Calculated properties

| formula | symmetry | functional | calculated smallest valence-to-conduction band separation at the same k-point [eV] |
|---|---|---|---|
| Lu2O2Te | I4/mmm | hybrid DFT (HSE06) | 2.88 |